formula, space group, functional, result
C15H14BrN3O2S, "P-1, No. 2", r2SCAN+rVV10, E(VB) − E(VB−1) 0.01 eV
NbV2Si6, C222, r2SCAN meta-GGA, volume-normalized absorption cross section of a small nanosphere in water (400–700 nm) 8.2 μm²/μm³; volume-normalized absorption cross section of a small nanosphere in water (700–1350 nm) 2.9 μm²/μm³
C2 In1 Sb1 Ti4, "P-6m2, No. 187", r2SCAN meta-GGA, indium electric field gradient (V_zz) -24.4 ×10²¹ V/m²; EFG asymmetry parameter η at the In site 0.00; magnitude of e²qQ/h at the In site 456 MHz; highest In NQR frequency 75.9 MHz; carbon electric field gradient (V_zz) 0.16 ×10²¹ V/m²; EFG asymmetry parameter η at the C site 0.00
low-pressure magnesium boron nitride, -, r2SCAN meta-GGA, ⟨q_Bader⟩(Mg) 1.69 e; ⟨q_Bader⟩(B) 2.16 e; ⟨q_Bader⟩(N) -2.41 e
As2 O8 Ra3, "R-3m, No. 166", r2SCAN shifted to the HSE06 gap, ordinary index n_o at 589 nm (E ⊥ c) 1.82; refractive index n_c at 589 nm 1.83
Ho2OSeF2, P63/m, r2SCAN meta-GGA, minimum holmium–oxygen bond distance d_min 2.23 Å; minimum holmium–fluorine bond distance d_min 2.32 Å; minimum holmium–selenium bond distance d_min 2.99 Å
Co1 Rh5 Ta6, "Immm, No. 71", r2SCAN meta-GGA, DOS at the Fermi level 0.76 per eV per atom
YCr4Cm3O12, "Pm, No. 6", r2SCAN+U, minimum chromium–oxygen bond distance d_min 1.97 Å; minimum yttrium–oxygen bond distance d_min 2.26 Å; minimum Cm–O interatomic distance 2.31 Å
As2 Ba1 Mg2, "Fddd, No. 70", r2SCAN+rVV10, electron band mass 0.32 m₀
Ba1 F6 Mo1 Tl1, "P-31c, No. 163", r2SCAN+U, in-plane (ab) electron effective mass 2.1 m₀; electron effective mass along the c axis 0.36 m₀
C18H8CuF4N2O4, "P-1, No. 2", r2SCAN+rVV10, hole effective density of states (Nv) at 300 K 3.8e+20 cm⁻³; energy separation to the next valence band of the same spin 0.01 eV; absolute energy difference between the majority- and minority-spin VBMs 0.27 eV
Nb1 Sn2 Ti5, "P-4m2, No. 115", r2SCAN meta-GGA, formation energy from the elements -0.3 eV per atom
As2 Hf3 Mo3 P1, "P-62m, No. 189", r2SCAN meta-GGA, unscreened Drude plasma energy 2.52 eV; lowest unscreened intraband plasma energy over electric-field directions 1.93 eV; lowest bulk plasmon energy 21.19 eV; solar absorptance of an opaque sample 50 %; visible light transmittance of a 10 nm film 18 %; energy width ΔE of the hyperbolic window 0.00 eV
RbKFe2S4, C2, r2SCAN+rVV10, 44 component of the elastic stiffness tensor in Voigt notation 4.2 GPa; 55 component of the elastic stiffness tensor in Voigt notation 19.1 GPa; 66 component of the elastic stiffness tensor in Voigt notation 11.8 GPa; 15 component of the elastic stiffness tensor in Voigt notation -6.5 GPa; 25 component of the elastic stiffness tensor in Voigt notation -1.1 GPa; 35 component of the elastic stiffness tensor in Voigt notation -7.2 GPa
Cu1 P1 Pt1 S2, "Cmc2_1, No. 36", r2SCAN meta-GGA, "hole mass along the a-axis 0.29 m₀; b-axis hole mass m_h,b 0.70 m₀; hole eff. mass (c direction) 0.88 m₀"
C3H9Cl3MnN2O2, "Pca2_1, No. 29", HSE06 hybrid DFT, calculated minimum direct energy gap 5.26 eV